Computed values

the aqueous cleavage of the Zr-O bond of Zr(OSiH3)2(OH)-OSiH3 (a cluster model of a silicate of Zr) by H3PO4, 3 further explicit waters, etchant at 1 mol/L, a path on which the metal first binds the new group
functional: ωB97M-V/C-PCM//B3LYP-D4
remark: this method missed its lab check; the metal has fewer neighbors than in many solids, so may react far more easily than its film; the metal may hold too few waters; ωB97M-V's barriers on metals are below measured ones; forms with a further bridge, which can be much lower, were left out
Gibbs free energy of activation ΔG‡ at 25 °C for the greatest climb from the reactants or any previously reached minimum: 66.3 kJ mol⁻¹
decadic logarithm of the Eyring–Polanyi rate per bond in s⁻¹ at 25 °C with etchant at 1 mol dm⁻³: 1.2

reaction Ta((CH3)3CN)(HN(CH3)2)(NH)* → Ta((CH3)3CN)(NH)* + HN(CH3)2* on N-terminated ε-TaN(10-11)
functional: rev-vdW-DF2
remark: this method missed its lab check; the saddle is mainly another motion than the bond's breaking
E_a from the adsorbed reactant: 1.44 eV

amorphous indium gallium zinc oxide with an atomic ratio of In:Ga:Zn = 5:1:3, In atom (with a share of the trapped electrons; neighbours O at 2.07, 2.10, 2.26 and 2.29 Å; nearest metal In at 2.83 Å; 1.98 Å from the defect) at an O vacancy holding one H (charge -1; as H on metal; the missing O was bonded to 2 In and 2 Zn; nearest metals In at 1.7 Å, In at 2.0 Å, Zn at 2.3 Å, Zn at 2.9 Å and Ga at 3.6 Å)
functional: r²SCAN ΔSCF
remark: not checked against measurements; a learned potential made the glass; it may ionize in a larger cell; metals trap two of the electrons, and in HSE06 such forms are almost never as stable as charge +1; without the cell's charged background, about 0.2 eV higher per unit of positive charge
In 3d core-level shift (CLS) from the mean In binding energy in the pristine film: -0.51 eV

rearranged form of amorphous HfO2 with F, then modified (O replaced by 2 F: 0.8 per nm²), recoil ejection of HfF from the surface, outward-normal kick to HfF (2× Hf-O, 5× Hf-F surface bonds, Hf at −1.77 Å relative to the highest atom), 1.19 nm² cell area, 0 K, one trajectory, 16.41 eV recoil, fragment comprising the kicked atoms and ligands that remained bound to them, less any that dissociated
functional: r²SCAN molecular dynamics
remark: may be off, as the trajectory didn't conserve energy well; a learned potential made the glass
perpendicular kinetic energy of the ejecting fragment, t = 14.38 fs: 14.72 eV
perpendicular kinetic energy of the ejecting fragment, t = 26.65 fs: 12.05 eV
perpendicular kinetic energy of the ejecting fragment, t = 42.41 fs: 8.68 eV
perpendicular kinetic energy of the ejecting fragment, t = 62.38 fs: 6.05 eV
perpendicular kinetic energy of the ejecting fragment, t = 84.28 fs: 4.05 eV
perpendicular kinetic energy of the ejecting fragment, t = 110.31 fs: 3.59 eV

gas-phase dissociative ionization e⁻ + AsH(NMe2) → AsH + NMe2⁺ (rearranged) + 2 e⁻
functional: PBE0-D3(BJ)//ωB97X-D3(BJ)
remark: not checked against measurements
thermochemical threshold E_th(0 K): 8.21 eV

β-Si3N4(0001) with 6.0 NH2 and 6.0 NH per nm², band of the symmetric N-H stretch of NH2 bonded to Si (one mode per cell) at the reacting site after the step Ru(dmbd)(CO)3 → Ru(dmbd)(CO)2* + CO (dmbd = 2,3-dimethylbutadiene), 1.5 nm² cell
functional: PBEsol
remark: such values missed their lab check in r2SCAN+rVV10; the product may have lower forms
harmonic wavenumber: 3391 cm-1

amorphous indium gallium zinc oxide with an atomic ratio of In:Ga:Zn = 1:1:2, Zn atom (bonded to 4 O; 3.79 Å from the defect) at an O vacancy (charge +2; the missing O was bonded to 1 In and 2 Ga; nearest metals Ga at 1.8 Å, In at 2.4 Å, Ga at 2.7 Å, Ga at 3.2 Å and In at 3.6 Å)
functional: r2SCAN
remark: such values missed their lab check; a learned potential made the glass
⁶⁷Zn C_Q: 39.6 MHz
η (EFG): 0.67

polar orthorhombic Hf0.25Zr0.75O2 (space group 29) with cation-site Al at 12.5% and compensating O vacancies on 3.12% of the O sublattice, fully relaxed, one Zr21Hf7Al4O62 SQS, uniform switching through the tetragonal P4_2/nmc structure
functional: HSE06 on r²SCAN+rVV10 geometries
remark: not checked against measurements; a more distorted form of the stress-free polar phase is lower; the tetragonal structure is distorted; the reversed state isn't stable
kinetic barrier to reach the tetragonal polymorph: 6.6 meV per formula unit

the gas-phase protolysis CoCl2 + HCOOH → Co(HCOO)Cl + HCl
functional: PW6B95-D3(BJ)//ωB97X-D3(BJ)
remark: the same calculation in ωB97M-V missed its lab check on activation energies; the saddle lies below the separated products
quartet-path enthalpy barrier at 298 K measured from the separated reactants: -23.2 kJ mol⁻¹

Nb at the (11-23)[1-100] symmetric tilt grain boundary of hcp Ru, solute concentration at the boundary of 1 atom/0.83 nm²
functional: r2SCAN
remark: this method missed its lab check
impurity segregation energy from substitutional solution in bulk ruthenium, energetically most favourable site (negative if bound): -0.90 eV

amorphous In-Ga-Zn oxide (In:Ga:Zn = 3:2:1), O atom (bonded to 1 In, 1 Ga and 1 Zn; 3.33 Å from the defect) at interstitial H (charge -1; as H on metal; nearest metals In at 1.8 Å, In at 2.2 Å, Ga at 3.0 Å, Zn at 3.6 Å and In at 3.7 Å)
functional: r2SCAN
remark: such values missed their lab check; a learned potential made the glass; usually not the lowest form at this charge; includes a lasting rearrangement of the glass
NQCC C_Q for ¹⁷O: 6.11 MHz
η (EFG): 0.42

B on Si's site with added H near the interface of pseudomorphic Si0.75Ge0.25 on Si(001), 7.5 angstroms inside the silicon from interface 1
functional: HSE06
remark: one site in one model; the passivant doesn't stay bonded at the defect; this method missed its lab check
A_iso(1H) of the atom with the highest spin population, q = -1: 517.5 MHz

clean Ta(110), surface Ta atom (bonded to 10 Ta, and to Cl of the adsorbate; 0.1 Å above the adsorbate-free surface's top heavy atom; one of 8 alike) beside reacted WCl5 (split into ClW (on Ta) and 4 × Cl (on Ta)), θ = 0.81 nm⁻²
functional: PBEsol ΔSCF on r²SCAN+rVV10 geometries
remark: its lab check passed, but had no case like this; other products may be lower
binding energy of the Ta 4f7/2 photoemission line (zero at the Fermi level, calibrated using one measured line): 22.03 eV
tantalum 4f7/2 core-electron binding energy shift (ΔCEBE) from the same level in the substrate: 0.46 eV

free-standing (001) slab of antipolar orthorhombic (Pbca) Hf0.5Zr0.5O2 with 6 cation layers, indexed on the 10.0 × 5.2 × 5.1 Å cell, Hf and Zr in alternate planes, clean, 2 La-for-Hf substitution and 1 O vacancy per surface cell of 53 Å², dopants in the middle layers
functional: r²SCAN on r²SCAN+rVV10 geometries
remark: not checked against measurements; the doped film is only metastable
La dissolution energy from hexagonal-phase La2O3, with monoclinic HfO2 as by-product: 0.410 eV per La
magnitude of the doping-induced change in the vacuum-level step: 0.55 eV

α-quartz SiO2 [P3221], S on O's site next to a vacancy of O, charge -1, spin 1/2, about C1 symmetry, nucleus: S with 2 Si at 2.07 to 2.15 Å, part of the defect, 2.15 Å from the atom with the most spin
functional: HSE06
remark: a lower, rearranged state exists; the isotropic part lacks core polarization
³³S principal hyperfine coupling constant of smallest magnitude: -1.32 MHz
intermediate-magnitude principal value of the ³³S hyperfine tensor: -4.20 MHz
largest-magnitude principal component of A(³³S): -4.73 MHz

transition state for gas-phase ligand exchange between CoCl2 and SiH2I2 to give CoClI and SiH2ClI, multiplicity 4
functional: ωB97X-D3(BJ)
Si···Cl separation in the nascent bond: 2.29 Å
forming-bond Si-Cl Mayer BO: 0.76